Calculated properties

| Compound | Symmetry | System | Functional | Remark | Result | observed |
|---|---|---|---|---|---|---|
| Nb$_2$Ta$_2$CN$_2$ | Imm2 | - | r2SCAN | - | volume 12.1 Å³/atom | - |
| CsFeF6 | R-3m | - | MACE-MPA-0+D3(BJ) (machine-learned potential) | doubtful: it relaxed to a cell whose proportions differ from the given one's by over 8%; without LO-TO splitting | top optical phonon 518 cm-1 | - |
| Li$_2$SnPbSe$_3$ | Cm | - | PBEsol | - | shear modulus (Hill average) 16.20 GPa; Young's modulus (Hill average) 39.93 GPa; highest zone-centre vibration of the computed cell 378.6 cm⁻¹; energy of mixing from Li2Sn2Se3 and Li2Pb2Se3 in the C2/m structure -1.066 meV/atom; Poisson's ratio (Hill average) 0.232; longitudinal speed of sound in a polycrystal 2.848 km/s | - |
| KTlO2 | R-3m | - | PBEsol+D4 | doubtful | static permittivity 13.1 | - |
| TaSbV$_2$O$_{10}$ | Amm2 | - | DD-PBE0+SOC | - | theoretical smallest direct gap 3.741 eV | - |
| In5Sb3Se3 | Pmm2 | - | PBEsol | - | volume 33.5 Å³/atom | - |
| CaSnSe$_2$ | P4/mmm | - | r2SCAN | - | volume 26.8 Å³/atom | - |
| Ti2Cu2Si2AsP | P4mm | - | HSE06 | - | volume 14.0 Å³/atom | - |
| NiB | Pnma | - | PBEsol | - | phonon-limited resistivity at 300 K 14.9 μΩ cm | NiB (Cmcm): resistivity = 50 μΩ cm (298 K) |
| NaLi$_2$F$_3$ | Immm | - | r2SCAN | - | density 2.660 g/cm³; mean distance to the nearest neighbour 1.969 Å; lattice constant a 3.024 Å; lattice constant b 3.938 Å; lattice constant c 9.841 Å; mean distance from the Na site to its 22 nearest neighbours 2.902 Å | - |
| bismuthinite (Bi2S3) | Pnma | - | r2SCAN+D3(BJ) | without LO-TO splitting | top optical phonon 307 cm-1 | - |
| ScZrN | P-6m2 | - | r2SCAN | - | lattice constant a 3.189 Å; lattice constant c 10.85 Å; density 5.221 g/cm³; mean distance to the nearest neighbour 2.368 Å; shortest distance from N to its first shell of neighbours 2.174 Å; longest distance from N to its first shell of neighbours 2.323 Å | - |
| barium bismuthate | P$\bar{1}$ | - | r2SCAN | - | energy of formation -1.99 eV/atom | - |
| ScRhNiLi | F$\bar{4}$3m | - | PBEsol | - | volume 13.7 Å³/atom | - |
| MoZr$_2$N | Immm | - | PBEsol | - | volume 16.2 Å³/atom | - |
| delafossite PdCoO$_2$ | R$\bar{3}$m | - | PBEsol | doubtful: two programs disagree under PBEsol | mean Fermi velocity 4.934 10⁵ m/s | - |
| In$_3$SbP$_2$As$_2$ | Amm2 | on the lattice of In3GaP2As2 | r2SCAN | without LO-TO splitting | top optical phonon 340 cm-1 | - |
| CsLiSnBr$_4$Cl$_2$ | C2 | - | PET-MAD-S 1.6 (machine-learned potential) | - | volume 35.6 Å³/atom | - |
| AsSeO | I4/mmm | - | MACE-MPA-0 (machine-learned potential) | - | volume 17.0 Å³/atom | - |
| NaLiCdO$_2$ | P3m1 | -1.5% biaxial strain in the (11-20) plane | HSE06 | - | theoretical band gap 2.50 eV | - |
| half-Heusler HfCoBi | - | - | HSE06 | - | theoretical band gap 1.23 eV | - |
| InAl$_5$As$_4$Bi$_2$ | P3m1 | - | mTASK | - | density of states within about 0.4 eV of the Fermi level 0.049 states/eV per atom | - |
| ZnGa$_2$ | Fm$\bar{3}$m | - | mBEEF | - | volume 17.9 Å³/atom | - |
| Hf$_3$N$_2$ | R3m | - | HSE06 | doubtful: it includes the strain energy of another functional's geometry | energy of formation -1.41 eV/atom | - |